Computed values

NH2/H-terminated AlN(10-10) (one NH2 per surface Al, one H per surface N), reaction N-H* + N-Al(NH2)2* → (N)2Al(NH2)* + NH3 (condensation; following N-H* + AlMe3 → N-AlMe2* + CH4 and then N-AlMe2* + NH3 → N-AlMe(NH2)* + CH4 and then N-AlMe(NH2)* + NH3 → N-Al(NH2)2* + CH4; the grafted Al is bonded to one N and one NH2 of the surface), computational cell spanning 0.93 nm^2 by r²SCAN+rVV10 (remark: not checked against measurements; may be largely strain) => energy of the separated products relative to the initial state 2.69 eV, surface reaction energy before desorption of the gaseous product 0.32 eV, energy cost of releasing the product molecule from the surface into the gas phase 2.37 eV
reaction Al(Me-amd)(C2H5)* → Al(C2H5)* + Me-amd* on Al/Cu-terminated η2-CuAl(001) (axes b < c < a), Me-amd: N,N'-dimethylacetamidinate by rev-vdW-DF2 (remark: this method missed its lab check) => activation energy from the adsorbed reactant 1.04 eV
clean GaAs(110) surface, Cl atom (bonded to Ga of the surface) of reacted Cl2 (split into Cl (on As) and Cl (on Ga)), 0.74 nm⁻² coverage by PBEsol ΔSCF on r²SCAN+rVV10 geometries (remark: not checked against measurements; other products may be lower) => BE(Cl 2p3/2) − BE(Cl 2p3/2, Cl bonded to Cl in Cl2 gas) -4.99 eV
Si2Ti (space group Cmcm), vacancy-mediated niobium diffusion, on the Ti site, paired with a V_Ti, axes a < c < b by r2SCAN => Bader charge of Nb in the lowest-energy configuration 0.93 e, local magnetic moment on Nb in the most stable configuration 0 μB, ground-state relaxation volume -3.3 Å³, minimum Nb-Si distance in the ground state 2.59 Å, minimum Nb-Ti distance in the ground state 3.33 Å
amorphous phase of GeSe2, reaction Ge-Se + NH3 → Ge-NH2 + H-Se of one molecule with one Ge-Se bond, minimum from a search over such bonds by rev-vdW-DF2 on r²SCAN+rVV10 geometries (remark: barely checked against measurements; a learned potential made the glass; probably about 0.2 eV too low, to judge by coupled cluster on molecules; a higher saddle may lie on the way) => TS energy (relative to the isolated molecule and bare glass) 0.30 eV
O interstitial near the interface between Al2O3 and As-terminated In0.5Ga0.5As(001), 3.1 Å into the In0.5Ga0.5As from interface 1, the upper As-terminated (001) face of In0.5Ga0.5As against Al2O3, bonded to 1 As + 1 Ga at charge 0, bonded to 1 Al + 1 Ga at charge -2 by HISS (remark: one site in one model; its depth differs with its charge; the same calculation in HSE06 missed its lab check) => defect transition level (0/-2) above E_V of In0.5Ga0.5As 0.83 eV
free-standing (001) slab of tetragonal (P42/nmc) Hf0.5Zr0.5O2 with 4 cation layers, hkl relative to a 3.6 Å × 3.6 Å × 5.2 Å cell, alternating Hf and Zr cation planes, each surface covered with 2 H2O per 26 Å² cell by r²SCAN+rVV10 (remark: not checked against measurements; it may have no barrier to the lower form; only metastable) => energy relative to the most stable structure found for this film 92 meV per cation
gas-phase proton-transfer reaction Pt(CH2CHCH2)2 + CH3SH → Pt(CH2CHCH2)(CH3S) + CH3CHCH2 by transition-state theory with Eckart tunneling on PBE0-D3(BJ)//ωB97X-D3(BJ) (remark: the same calculation in ωB97M-V missed its lab check on rates) => log10 k_HPL at 100 °C (k in cm³/molecule/s) -13.1, log10 k_HPL at 200 °C (k in cm³/molecule/s) -13.4, log10 k_HPL at 300 °C (k in cm³/molecule/s) -13.5, log10 k_HPL at 400 °C (k in cm³/molecule/s) -13.6
a-HfO2 with 6.7 surface OH sites per nm², band of the bend of OH bonded to two Hf (the 5th highest in wavenumber of 6 such; one mode per cell), slab model with a cell area of 1.2 nm² by PBEsol (remark: such values missed their lab check in r2SCAN+rVV10; one small patch, and a learned potential made the glass) => wave number (harmonic) 650 1/cm
Si0.5Ge0.5(100)-(2×1), with one H on each dimer atom, etch step (*Si)Si(OH)3 + H2O(g) → *SiH + Si(OH)4(g) (H2O breaking the last Si-Si back bond; once the site has reacted with 2 H2O), at the Si that starts bonded to O at 1.63, O at 1.64, O at 1.64 and Si at 2.35 Å, whose 2.35 Å bond breaks, 1.22 nm² cell by HSE06-D3(BJ)//r²SCAN+rVV10 with a CCSD(T) cluster correction (remark: r2SCAN+rVV10 missed its lab check on barriers; one random arrangement of the alloy) => reaction barrier measured from the adsorbed initial state 1.37 eV, ΔE_TS vs. isolated reactants 0.98 eV
rutile GeO2 (space group P42/mnm), N on O's site, net spin 0 μB at charge +5 and 1 μB at charge +4, in a metastable form at charge +5 by r²SCAN + one-dimensional multiphonon theory with HSE06 coupling (remark: it has rearranged away from the named sites; the same atoms are lower as another defect; an unsure charge correction; one charge would lose its carrier to a band; from an extrapolated curve; other routes probably dominate; such values missed their lab check badly, and real capture can be far faster) => direct nonradiative multiphonon electron capture cross section at T = 300 K, initial charge state +5 2.6e-19 cm²
amorphous InGaZnO4 (cooled at 270 K/ps), O atom (neighbours Ga at 1.83 Å (which has 3 O), In at 2.05 Å (4 O), In at 2.15 Å (6 O); 3.7 Å from the defect) at an O vacancy holding one H (charge 0; as H on metal; the missing O was bonded to 2 In and 1 Ga; nearest metals In at 2.0 Å, In at 2.1 Å, Ga at 2.2 Å, Ga at 3.4 Å and In at 3.5 Å) by LAK on r²SCAN geometries (remark: not checked against measurements; a learned potential made the glass; the structure isn't a minimum in HSE06; this form is never the stable one in HSE06) => A_iso(¹⁷O) -51.5 MHz, ¹⁷O hyperfine coupling A_xx (smallest-magnitude principal value) -36.6 MHz, ¹⁷O hyperfine principal value (intermediate in magnitude) -37.0 MHz, ¹⁷O hyperfine principal value (largest in magnitude) -80.9 MHz
Mo(acac)3* → Mo(acac)2* + acac* step on molybdenum (110) bearing 1.1 adsorbed acetylacetonate per nm², 1.75 nm² cell, acac: acetylacetonate by r²SCAN+rVV10//rev-vdW-DF2 (remark: the same calculation in rev-vdW-DF2 missed its lab check on clean surfaces' barriers; the barrier may be far too high, as the path may not begin at the reactant's lowest pose; the layer rearranges into a higher form than its reference, and a lower one may exist; close to its periodic image, so may depend on the cell's size; the search may have missed a lower arrangement of the layer; no saddle, and the path may rise further) => E_a,app along the proposed path (gas-phase reactant as reference) -5.88 eV
Si vacancy with added H near the interface of SiO2 on Si(001) (model 2), 2.7 angstroms inside the silicon from interface 1 by r2SCAN (remark: one site in one model; one charge is only metastable; the same calculation in HSE06 missed its lab check) => E_t − E_v (+1/0), Si -0.21 eV
Si dangling bond (backed by two N and one O) with the Si replaced by Sb, near the Si4O5N2/Si(001) interface, z = 4.1 Å into amorphous Si4O5N2, with z = 0 at interface 1 by HSE06 (remark: one site in one model) => net spin polarization N↑ − N↓ in charge state 0 0.00 μB, nearest-neighbour distance of the Sb atom (Sb–O), q = 0 1.978 Å, Q(Sb) from IAO analysis, charge state 0 1.37 e
amorphous Ga-Zn oxide (Ga:Zn = 1:5), O atom (bonded to 5 Zn; 2.00 Å from the defect) at an O vacancy (charge +2; the missing O was bonded to 4 Zn; nearest metals Zn at 1.9 Å, Zn at 2.0 Å, Zn at 2.3 Å, Zn at 2.4 Å and Ga at 2.9 Å) by r2SCAN (remark: not checked against measurements; a learned potential made the glass; without the cell's charged background, about 0.2 eV higher per unit of positive charge; with the core hole its sign may differ) => O 1s binding energy shift in the initial-state approximation, relative to the O mean in the pristine film 0.04 eV, initial-state O 1s core-level binding energy shift relative to the same atom in the defect-free structure 0.32 eV
Ni (space group Fm-3m), tensile loading in the [100] direction, uniaxial stress state by PBEsol (remark: past the first instability in PBEsol) => interatomic distance for the most elongated Ni–Ni neighbor pair under 30% tensile strain 2.780 Å, interatomic distance for the most elongated Ni–Ni neighbor pair under 32.5% tensile strain 2.813 Å, interatomic distance for the most elongated Ni–Ni neighbor pair under 35% tensile strain 2.847 Å, interatomic distance for the most elongated Ni–Ni neighbor pair under 37.5% tensile strain 2.881 Å, interatomic distance for the most elongated Ni–Ni neighbor pair under 40% tensile strain 2.915 Å, interatomic distance for the most elongated Ni–Ni neighbor pair under 42.5% tensile strain 2.950 Å
an SnS-type monolayer of GeSe, at -2% strain along the zigzag axis with the other axis held, in a form that is relaxed from a start with the two planes slid opposite ways, and the metals close together between the chalcogens, on the polar form's lattice by PBEsol (remark: not checked against measurements) => energy difference ΔE relative to the polar phase 59.15 meV per 4-atom cell
(101) facet of SiO2 in the α-cristobalite phase capped with 4.9 F per nm², C atom (in CF2; bonded to 2 F, and to F and Si of the surface) of reacted CF2 (turned into CF3 (with F from the slab, on Si)), 0.61 nm⁻² coverage by r²SCAN ΔSCF on r²SCAN+rVV10 geometries (remark: its lab check passed, but had no case like this; other products may be lower) => C 1s BE (vs. E_vac of the adsorbate-free surface, one-point calibration to experiment) 297.59 eV
CH2CHCH2* → CH2CHCH* + H* on the Si-terminated MnP-type RhSi(011) surface (b < a < c setting) with 10.1 Si nm⁻² preadsorbed, periodic surface cell of 1.58 square nanometres by r²SCAN+rVV10//rev-vdW-DF2 (remark: the same calculation in rev-vdW-DF2 missed its lab check on clean surfaces' barriers; the surface itself rearranges; the search may have missed a lower arrangement of the layer) => E_a,rev (from separately adsorbed products) 2.13 eV, ΔE_TS relative to the clean surface (gas-phase reference for both) 0.42 eV
orthorhombic antipolar Hf0.5Zr0.5O2 (space group No. 61, Pbca) containing barium on 3.12% of its cation sites and charge-balancing oxygen vacancies on 1.56% of its O sites, ε_xx = ε_yy = -1% referred to the polar phase's (111) plane, this phase's own lowest-energy orientation, one SQS realization, Zr16Hf15BaO63 by r2SCAN (remark: not checked against measurements) => short lattice constant of the pseudocubic cell 5.024 Å, length of the middle pseudocubic axis 5.099 Å, longest pseudocubic axis 5.259 Å
H2O2 on GaN(0001), top Ga atoms three-quarters OH-terminated and one-quarter H2O-terminated, coverage 0.95 per nm², reacted: split into O2H (on Ga) and H (on O), 1 O-H bond opened by HSE06-D3//r²SCAN+rVV10 (remark: not checked against measurements; the slab has an unscreened polarization field; the surface is metastable, as it has a lower form; other products may be lower) => reactive adsorption energy from the gas (negative if exothermic) -0.87 eV
HCOOH adsorbed on Rh(111) precovered with 3.0 PF3 per nm², 1.01 nm² cell by RPBE//rev-vdW-DF2 (remark: the same calculation in rev-vdW-DF2 missed its lab check on clean surfaces) => adsorption energy E_ads (negative = bound) -0.02 eV
amorphous indium gallium zinc oxide with an atomic ratio of In:Ga:Zn = 2:1:3, O atom (bonded to 1 Ga and 3 Zn at 1.90 to 2.11 Å), no defects, quench #3 by r²SCAN with semicore states (remark: such values missed their lab check; a learned potential made the glass) => oxygen-17 quadrupolar coupling C_Q -1.69 MHz
non-crystalline In-Ga oxide of metal composition In:Ga = 1:5, O atom (bonded to 4 Ga; 2.84 Å from the defect) at an O vacancy holding one H (charge -1; as H on metal; the missing O was bonded to 1 In and 2 Ga; nearest metals Ga at 1.4 Å, Ga at 1.6 Å, In at 2.4 Å, Ga at 2.9 Å and Ga at 3.4 Å) by r2SCAN (remark: not checked against measurements; a learned potential made the glass; metals trap two of the electrons, and in HSE06 such forms are almost never as stable as charge +1; without the cell's charged background, about 0.2 eV higher per unit of positive charge; with the core hole its sign may differ) => O 1s binding energy shift in the initial-state approximation, relative to the O mean in the pristine film -0.15 eV, initial-state O 1s core-level binding energy shift relative to the same atom in the defect-free structure -0.18 eV
the reaction Ru(Me-amd)2(CO)2* + H* → Ru(Me-amd)(CO)2* + HMe-amd* on Ru(0001) precovered with 5.0 H per nm², 1.59 nm² cell, HMe-amd: N,N'-dimethylacetamidine, Me-amd: N,N'-dimethylacetamidinate by rev-vdW-DF2 (remark: the barrier may be far too high, as the path may not begin at the reactant's lowest pose; the saddle has no imaginary mode on a rigid slab; the search may have missed a lower arrangement of the layer; the barrier may be too low, as DFT didn't follow the whole path; DFT didn't follow the whole path) => ZPE correction to the forward barrier -0.04 eV
amorphous indium gallium zinc oxide with an atomic ratio of In:Ga:Zn = 4:1:1, H atom (of a hydroxyl; nearest O at 0.991 and 1.77 Å; its O has Ga at 2.05 Å (which has 6 O), In at 2.26 Å (5 O), In at 2.34 Å (6 O)) at interstitial H (charge +1; as a hydroxyl; nearest metals Ga at 2.7 Å, In at 2.7 Å, In at 2.8 Å, In at 2.9 Å and In at 3.0 Å) by r2SCAN (remark: such values missed their lab check, which had only other elements; a learned potential made the glass; includes a lasting rearrangement of the glass) => ²H NMR quadrupolar coupling parameter C_Q 0.219 MHz, electric-field-gradient (EFG) asymmetry η 0.05
adsorbate-free Al(111) surface, ordered monolayer of the phosphonic acid C6H6F9O3P (R-PO(OH)2 → RPO3H* + ½ H2, R = 1H,1H,2H,2H-perfluorohexyl), 1-molecule cell, 3.63 molecules/nm² by BEEF-vdW on rev-vdW-DF2 geometries (remark: this kind of calculation missed its lab check; such changes were mostly too negative; a thicker slab binds a little more weakly) => ΔWF upon coating 0.03 eV
an O vacancy near the interface of orthorhombic Hf0.5Zr0.5O2(100) on amorphous Al2O3, 3.3 Å into the orthorhombic Hf0.5Zr0.5O2 from interface 1, at a site bonded to 1 Hf + 2 Zr by r2SCAN (remark: one site in one model; the same calculation in HSE06 missed its lab check) => E(+2/+1) − E_v, orthorhombic Hf0.5Zr0.5O2 2.98 eV, E(+1/0) − E_v, orthorhombic Hf0.5Zr0.5O2 3.51 eV, E(0/-2) − E_v, orthorhombic Hf0.5Zr0.5O2 4.40 eV
monoclinic O2Zr (space group P21/c), tantalum incorporated on the zirconium sublattice adjacent to the oxygen self-interstitial (Ta_Zr–O_i), charge 0, spin 1/2, about C1 symmetry, nucleus: O with 3 Zr at 2.04 to 2.18 Å, 2.56 Å from the atom with the most spin by r²SCAN on HSE06 geometries (remark: this charge is never the stable one) => C_Q(¹⁷O) -0.75 MHz, site spin magnetisation (Voronoi-cell integration) 0.033 electrons
near-interface H_i at the GaN(1-100)/SiO2 interface, 1.3 Å from interface 2 on the GaN side, binds 1 N when charged +1 and 3 Ga when charged -1 by HISS (remark: one site in one model; shallow levels aren't counted; its depth differs with its charge) => stable charge state q at E_F = E_V (GaN) 1 e, most stable defect charge when the Fermi energy is at the bottom of the GaN conduction band -1 e
CaF2 (space group Fm-3m), La on Ca's site next to La on Ca's site, in its lowest form at each charge by r2SCAN (remark: the spin is unsure; not checked against measurements) => transition level ε(+/0) measured from the VBM 6.78 eV, pressure derivative of the (+1/0) level position above the valence-band maximum 13 meV/GPa, shift per unit pressure of the (+1/0) trap depth measured from the conduction band edge, E_C − E_T 54 meV/GPa